Calculated properties

amorphous SiO2 with 4.1 OH per nm², O atom (in C8H20HfO4; bonded to C and Hf, and to Si of the surface) of reacted Hf(OEt)4 (split into C6H15HfO3 (on O) and C2H5O (on Si)), coverage 0.34 per nm² | r2SCAN on r2SCAN+rVV10 geometries (remark: one small patch, and a learned potential made the glass; the surface is metastable, as it has a lower form; other products may be lower) | Bader effective charge of oxygen in the ground state: -1.40 e | Q_Bader of O (final state, incl. core-hole charge): -0.80 e | adsorbate Bader electron gain in the core-hole state (overstates charge transfer): 0.16
hydroxylated m-HfO2(-111) slab with 2.3 singly coordinated and 2.3 bridge-bonded OH groups per nm² of surface, surface O atom (bonded to 3 Hf; 2.0 Å below the surface's top heavy atom; one of 3 alike) | r2SCAN on r2SCAN+rVV10 geometries | Bader effective charge of oxygen in the ground state: -1.29 e | Q_Bader of O (final state, incl. core-hole charge): -0.79 e
α-Al2O3 in #167, Hf replacing Al (Hf(Al)), defect charge of +1 | r²SCAN | ⟨q_Bader⟩ over 3 O atoms at 2.0 Å from the defect centre: -1.54 e | ⟨q_Bader⟩ over 3 O atoms at 2.1 Å from the defect centre: -1.58 e | net atomic charge from Bader analysis for one Al atom 2.8 Å from the center of the defect: 2.51 e | ⟨q_Bader⟩ over 3 Al atoms at 2.9 Å from the defect centre: 2.51 e | ⟨q_Bader⟩ over 3 O atoms at 3.2 Å from the defect centre: -1.67 e | ⟨q_Bader⟩ over 2 Al atoms at 3.3 Å from the defect centre: 2.51 e
clean Cu(111), O atom (bonded to H and O) of intact adsorbed H2O2, adsorption density 1.14 nm⁻² | r2SCAN on r2SCAN+rVV10 geometries (remark: at best metastable, as a reacted form is lower) | Bader effective charge of oxygen in the ground state: -0.59 e | Q_Bader of O (final state, incl. core-hole charge): -0.51 e | adsorbate Bader electron gain in the core-hole state (overstates charge transfer): 0.83
amorphous HfO2 film with Ti3AlC(001) top and bottom electrodes, O atom (bonded to 4 Hf at 2.01 to 2.48 Å; 4.2 Å into the amorphous HfO2 from the electrode's outer plane) in a stack | r²SCAN (remark: one small model of the interface; the stack's own moments are left out) | Bader atomic charge QB(O) in the electronic ground state: -1.35 e | on-site electron population difference, core-hole state minus ground state, in bands within ~1 eV of EF: 0.00
one additional O atom incorporated in an amorphous Ta2N matrix, single supercell, highest TS on the easiest percolation path, d(Ta) = 1.95, 2.00, 2.00 Å | r²SCAN (remark: a learned potential made the glass) | O Bader charge: -1.23 e | approx. partial volume V_O: 6.5 Å3 | max. displacement u_max of the host atoms (reached by N): 0.38 Å
bare cubic TaN(100), distorted, O atom (bonded to 2 Ta of the surface; one of 2 alike) of reacted O3 (split into 3 × O (on Ta)), coverage 0.65 per nm² | r2SCAN on r2SCAN+rVV10 geometries (remark: the thin slab distorts; the surface is metastable, as it has a lower form; other products may be lower) | Bader effective charge of oxygen in the ground state: -1.11 e | Q_Bader of O (final state, incl. core-hole charge): -0.73 e | adsorbate Bader electron gain in the core-hole state (overstates charge transfer): 0.64
orthorhombic Hf0.5Zr0.5O2 MIM structure (W(001) electrodes, O excess of 6.0 atoms/nm²), O atom (bonded to 2 Hf at 2.03 to 2.12 Å and 1 Zr at 2.21 Å; 4.6 Å into the orthorhombic Hf0.5Zr0.5O2 from the electrode's outer plane that the polarization points towards) in a stack | r²SCAN (remark: one small model of the interface; the stack has a lower, rebuilt form) | Bader atomic charge QB(O) in the electronic ground state: -1.35 e | on-site electron population difference, core-hole state minus ground state, in bands within ~1 eV of EF: 0.00
non-crystalline Ta2O5 carrying 4.7 OH per nm² of surface, surface O atom (bonded to 2 Ta; 3.0 Å below the surface's top heavy atom; one of 10 alike) | r2SCAN on r2SCAN+rVV10 geometries (remark: one small patch, and a learned potential made the glass; the surface is metastable, as it has a lower form) | Bader effective charge of oxygen in the ground state: -1.19 e | Q_Bader of O (final state, incl. core-hole charge): -0.73 e | peak-to-peak variation of the initial-state oxygen 1s shift among like atoms: 0.56 eV
4H-SiC, O–H complex (O(i)–H(i)), 4H polytype, charge -1, atom: O with 1 C at 1.41 Å and 1 Si at 1.63 Å, part of the defect | r²SCAN | ground-state partial charge on oxygen from Bader analysis: -1.44 e
RuAl(110) (clean surface), O atom (bonded to 2 H, and to Ru of the surface) of intact adsorbed H2O, adsorption density 1.00 nm⁻² | r2SCAN on r2SCAN+rVV10 geometries | Bader effective charge of oxygen in the ground state: -1.24 e | Q_Bader of O (final state, incl. core-hole charge): -0.99 e | adsorbate Bader electron gain in the core-hole state (overstates charge transfer): 0.55
hydroxylated wurtzite ZnO(0001) (5.6 bridging OH/nm²), O atom (bonded to H and C, and to Zn of the surface; donating an H bond to O) of intact adsorbed MeOH, adsorption density 0.92 nm⁻² | r2SCAN on r2SCAN+rVV10 geometries (remark: the slab has an unscreened polarization field; a bond of the surface opens) | Bader effective charge of oxygen in the ground state: -1.24 e | Q_Bader of O (final state, incl. core-hole charge): -0.73 e | adsorbate Bader electron gain in the core-hole state (overstates charge transfer): 0.22
InGaZnO4 in #10, Pt replacing Ga (Pt(Ga)), row-ordered Ga/Zn, charge state +1 | r²SCAN | O Bader charge averaged over 4 atoms of the type with the lower signed value among 2 types 2.0 Å from the defect center: -1.12 e | net Bader charge of one oxygen atom located 2.0 Å from the center of the defect, for the higher-valued of 2 kinds of site there: -1.00 e | ⟨q_Bader⟩ over 4 Zn atoms at 3.2 Å from the defect centre: 1.33 e | net atomic charge from Bader analysis for one Ga atom 3.2 Å from the center of the defect: 1.91 e | net atomic charge from Bader analysis for one Ga atom 3.4 Å from the center of the defect: 1.93 e | ⟨q_Bader⟩ over 2 Zn atoms at 3.5 Å from the defect centre: 1.35 e
dimerized Si(100) (2×1) with a monolayer of Cl, one on each dimer atom, O atom (in C4H12HfO4; bonded to C and Hf, and to Si of the surface; one of 2 alike) of reacted Hf(OMe)4 (turned into C4H12Cl2HfO4 (with Cl2 from the slab, on Si)), adsorption density 0.85 nm⁻² | r2SCAN on r2SCAN+rVV10 geometries (remark: other products may be lower) | Bader effective charge of oxygen in the ground state: -1.40 e | Q_Bader of O (final state, incl. core-hole charge): -0.83 e | adsorbate Bader electron gain in the core-hole state (overstates charge transfer): 0.23 | peak-to-peak variation of the initial-state oxygen 1s shift among like atoms: 0.10 eV
amorphous SiO2 sandwiched between Mo(110) electrodes with 1.8 additional O atoms/nm², O atom (bonded to 3 Mo at 2.00 to 2.10 Å; 1.2 Å outside the electrode's outer plane) in a stack | r²SCAN (remark: one small model of the interface; the stack has a lower, rebuilt form) | Bader atomic charge QB(O) in the electronic ground state: -1.12 e
anatase TiO2, H at an interstitial site (H(i)), charge +1, atom: O with 1 H at 0.98 Å and 3 Ti at 2.09 to 2.18 Å, 1.0 Å from the defect | r²SCAN | ground-state partial charge on oxygen from Bader analysis: -1.32 e | O Bader charge variation ΔQ with respect to the perfect lattice: -0.16 e
m-ZrO2, vacancy–F complex (V(O)–F(O)), net charge -1, at one O lattice position having 4 Zr atoms 2.15 to 2.27 Å away and another having 3 Zr atoms 2.05 to 2.16 Å away | r²SCAN | q_Bader(O) for one atom 3.9 Å from the defect center (lower of 2 distinct values at this distance): -1.38 e | q_Bader(O) at 3.9 Å from the defect centre (mean of 2 atoms, higher-valued of 2 distinct sets there): -1.31 e | net atomic charge from Bader analysis for one O atom 4.3 Å from the center of the defect: -1.31 e | net atomic charge from Bader analysis for one Zr atom 4.8 Å from the center of the defect: 2.64 e | net atomic charge from Bader analysis for one Zr atom 5.2 Å from the center of the defect: 2.63 e
adsorbate-free (111) surface of CoSi2 with Si/Co/Si as its top three atomic layers, O atom (in OH; bonded to H, and to Si of the surface) of reacted EtCOOH (split into C3H5O (on Co and Si) and OH (on Si)), adsorption density 0.91 nm⁻² | r2SCAN on r2SCAN+rVV10 geometries (remark: other products may be lower) | Bader effective charge of oxygen in the ground state: -1.44 e | Q_Bader of O (final state, incl. core-hole charge): -0.92 e | adsorbate Bader electron gain in the core-hole state (overstates charge transfer): 0.39
monoclinic HfO2(010) between TiN(001) electrodes with 3.7 more O per nm², O atom (bonded to 1 Ti at 1.95 Å and 2 Hf at 2.12 to 2.21 Å; 3.1 Å from the defect's centre; 2.1 Å into the monoclinic HfO2(010) from the electrode's outer plane) at C on N's site (in the electrode's outer plane) in a stack | r²SCAN (remark: one small model of the interface) | Bader atomic charge QB(O) in the electronic ground state: -1.30 e | on-site electron population difference, core-hole state minus ground state, in bands within ~1 eV of EF: 0.00
TiAlN2 in #141, O at an interstitial site (O(i)), most stable site, O takes a site of N and pushes that atom out, O next to 2 Al and 3 Ti and 1 N, host N displaced off the lattice sites | r²SCAN | Bader charge on O: -1.56 e | O Bader volume: 10.7 Å3
β-Ga2O3 in C2/m, N on O's site next to interstitial Ga, charge 0, on the O site with 3 Ga at 1.84 to 1.94 Å | r²SCAN | net atomic charge from Bader analysis for one O atom 5.9 Å from the center of the defect: -1.31 e
one additional O atom incorporated in an amorphous Ta4N matrix, in one cell, at the most stable site, with nearby atoms Ta 2.10, Ta 2.11, Ta 2.15, Ta 2.25, Ta 2.60 Å away | r²SCAN (remark: a learned potential made the glass) | O Bader charge: -1.33 e | approx. partial volume V_O: 3.2 Å3 | max. displacement u_max of the host atoms (reached by Ta): 0.22 Å
one additional O atom incorporated in an amorphous W4N matrix, single supercell, highest TS on the easiest percolation path, d(W) = 1.91, 1.99, 2.04 Å | r²SCAN (remark: a learned potential made the glass) | O Bader charge: -1.19 e | approx. partial volume V_O: 10.7 Å3 | max. displacement u_max of the host atoms (reached by W): 0.60 Å
Os in #194, oxygen interstitial at the I2 intrinsic stacking fault on the (0001) plane | r²SCAN | oxygen Bader net charge at the most energetically favourable site within the fault: -1.07 e | nearest-neighbor distance of O at the most stable fault site: 1.942 Å | net atomic charge of O from Bader analysis, far from the fault: -1.06 e | shortest interatomic distance to O at a site far from the fault: 1.894 Å | relaxation volume Ω_rel in the bulk-like region distant from the fault: 10.8 Å3
TiAl in #123, O at an interstitial site (O(i)), lowest-energy site, O coordinated by 1 Al and 4 Ti | r²SCAN (remark: run without spin, though r2SCAN would give the crystal moments) | Bader charge on O: -1.62 e | O Bader volume: 10.5 Å3
bixbyite In2O3 in Ia-3, Si on In's site next to interstitial O, charge -1, on the In site with 6 O at 2.13 to 2.23 Å, atom: O with 3 In at 2.07 to 2.10 Å and 1 O at 2.68 Å, 3.1 Å from the defect | r²SCAN | ground-state partial charge on oxygen from Bader analysis: -1.27 e | O Bader charge variation ΔQ with respect to the perfect lattice: 0.02 e
Si3N4(0001) (β phase, NH2: 6.0 nm⁻², NH: 6.0 nm⁻²), O atom (in C6O6W; bonded to C; 4.3 Å above the adsorbate-free surface's top heavy atom; one of 4 alike) of reacted W(CO)6 (turned into C6H2NO6W (with NH2 from the slab, on Si)), adsorption density 0.67 nm⁻² | r2SCAN on r2SCAN+rVV10 geometries (remark: other products may be lower) | Bader effective charge of oxygen in the ground state: -1.16 e | Q_Bader of O (final state, incl. core-hole charge): -0.69 e | adsorbate Bader electron gain in the core-hole state (overstates charge transfer): 0.11 | peak-to-peak variation of the initial-state oxygen 1s shift among like atoms: 0.22 eV
ordered Hf0.5Zr0.5O2 in #7, C–C complex (C(O)–C(O)), polar orthorhombic polymorph, Hf/Zr ordered in alternate (001) layers, net charge -2, O sites with coordination shells [2 × Hf at 2.12–2.24 Å + 2 × Zr at 2.15–2.26 Å] and [2 × Zr at 2.03–2.16 Å + 1 × Hf at 2.13 Å] | r²SCAN | net atomic charge from Bader analysis for one O atom 4.5 Å from the center of the defect: -1.33 e | net atomic charge from Bader analysis for one O atom 4.8 Å from the center of the defect: -1.35 e